According to r²SCAN, the (0001) surface of Ni5 Sc1 (space group P6/mmm) (ScNi2-terminated, with 3 Ni beneath) has a WF of 4.70 eV.

According to r²SCAN, the (0001) surface of EuGe2-type SrGe2 (terminated by half a plane of Sr, with Ge beneath) has a WF of 2.26 eV.

According to r²SCAN, the (100) surface of Cd1 Ge2 Y2 (space group P4/mbm) (Cd-terminated, with Ge beneath) has a WF of 4.23 eV.

According to r²SCAN, the (110) surface of Bi1 Pt1 Sc1 (space group F-43m) (Bi1 Pt1 Sc1-terminated, with Bi1 Pt1 Sc1 beneath) has a WF of 3.85 eV.

At the r²SCAN level, the (10-11) surface of Cu1 P1 Sr1 (space group P63/mmc) (Sr-terminated, with Cu beneath) shows a WF of 2.57 eV.

At the r²SCAN level, the (001) surface of ordered Ta0.2Nb0.8Mo (space group P4/mmm) (terminated by half a plane of Nb, with Mo, Nb, Mo, Nb, Mo and Nb beneath) shows a WF of 3.52 eV.

According to r²SCAN, the (001) surface of Sc2Mg2PdPt2Zn (space group P-4m2) (ending in PtZn over ScMg) has a WF of 4.13 eV.

According to r²SCAN, the (10-10) surface of C36 HfZn2 (terminated by half a plane of Zn, with Hf2Zn3 beneath) has a WF of 4.22 eV.

At the r²SCAN level, the (110) surface of Heusler Co2ZrAl (Co2ZrAl-terminated, with Co2ZrAl beneath) shows a WF of 4.12 eV.

At the r²SCAN level, the (211) surface of Hf1 Ni4 P2 (space group P42/mnm) (Ni-terminated, with NiP beneath) shows a WF of 4.58 eV.

At the r²SCAN level, the (11-21) surface of epsilon-Fe2N (terminated by half a plane of N, with 3 Fe beneath) shows a WF of 4.52 eV.

At the r²SCAN level, the (100) surface of As1 Ru1 (space group Pnma) (terminated by 2 Ru, with As beneath) shows a WF of 4.49 eV.

According to r²SCAN, the (011) surface of ordered W0.75Mo0.25 (space group Immm) (W-terminated, with W and W beneath) has a WF of 4.08 eV.

At the r²SCAN level, the (110) surface of B20 CoSi (Si-terminated, with CoSi beneath) shows a WF of 5.06 eV. Measurements on CoSi (P213) find a work function of 4.87 eV (polycrystal).

According to r²SCAN, the (20-1) surface of Ca2NiSn2 (space group C2/m) (ending in Ca over Ca and Sn) has a WF of 2.75 eV.

According to r²SCAN, the (100) surface of Nb21 S8 (space group I4/m) (Nb-terminated, with S beneath) has a WF of 3.80 eV.